First-principles data

EAM (force field) run on WFe5 (space group P-62m, #189) (remark: without LO-TO splitting) finished: highest zone-center phonon frequency = 276 cm-1